First-principles data

crystal & space group & theory & result \\
\hline
Ca2CuZn3Ga4 & P-4m2 & r2SCAN & 3d-projected local density of states at the Fermi level per eV per calcium atom 0.39; 3d-projected local density of states at the Fermi level per eV per copper atom 0.14; 3d-projected local density of states at the Fermi level per eV per zinc atom 0.015; 4s-projected local density of states at the Fermi level per eV per gallium atom 0.053; 4p-projected local density of states at the Fermi level per eV per gallium atom 0.51 \\
WMo$_{2}$ & P$\bar{3}$m1, No. 164 & r2SCAN & 5d-projected local density of states at the Fermi level per eV per tungsten atom 0.39; 4d-projected local density of states at the Fermi level per eV per molybdenum atom 0.44 \\